DFT results

At the HSE06 level, a hydrogen–fluorine defect pair (H_i–F_O) in alpha-quartz silicon(IV) oxide in P3221 (-1 charge state, S = 1/2, symmetry close to C1) (remark: this charge is never the stable one) shows a total net spin on fluorine atoms of 0.04 electrons, a total net spin on hydrogen atoms of 0.24 electrons, a total net spin on oxygen atoms of 0.20 electrons and a total net spin on silicon atoms of 0.52 electrons.
At the r2SCAN+rVV10 level, a C atom (in C2H6N; bonded to 3 H and N; one of 2 alike) of the adsorbed product of the step HfCp(NMe2)3 → Hf(C5H5)(NMe2)2* + NMe2* on HfO2(-111) (monoclinic, clean surface) (0.76 nm⁻² coverage) (remark: the product may have lower forms) shows a shortest C–H bond of 1.09 Å, a distance from C to its farthest bonded H neighbor of 1.10 Å, an interatomic distance between bonded C and N atoms of 1.45 Å and a height above the topmost non-hydrogen atom of the adsorbate-free surface of 2.1 Å.